Calculations on the (110) surface of Sr3Cu4Al2 (C2/m) (16.0 Å film) with HISS yield a work function φ of 2.9 eV.

With HSE, we obtain for a neutral Pb vacancy (site 1 of 2) in PtNiPb2O6 (R3) (40-atom cell, from the pure elements) (remark: not the ground state; doubtful: it includes the strain energy of another functional's geometry) a formation energy of 4.1 eV.

With HSE03, we obtain for a neutral V(Pd) center (11-fold site) in Pd5SnGe (P4/mmm, #123) (periodic cell with 28 atoms) a DOS near EF (about ±0.4 eV) of 0.205 states/eV per atom.

Calculations on ordered Ga0.2Al0.8Sb (I-4m2, #119) with r²SCAN yield a formation energy per atom of -0.2 eV atom⁻¹.

With r2SCAN+SOC, we obtain for TaNb2C3 (P4/nmm, #129) a cell volume per atom of 11 Å^3/atom.

Calculations on Ag3AuC4N4S4 (P1, #1) with GGA-PBEsol yield an average electron effective mass of 0.61 m_0.

With r²SCAN, we obtain for NaLiMnBr4 (I-4, #82) a crystal density of 2.969 g/cm³, an average nearest-neighbor distance ⟨dNN⟩ of 2.559 Å and a mean bond length at the Br site for 3-fold coordination of 2.631 Å.

With HSE, we obtain for Ag2PdF4 (P2_1/c, #14) a calculated minimum direct band gap of 2.870 eV.